GaSe (C2/m) (on the lattice of GaTe) was studied in HSE06+D3(BJ), where its lowest optical-branch frequency at the BZ center (negative for an imaginary mode) equals 50.60 cm-1.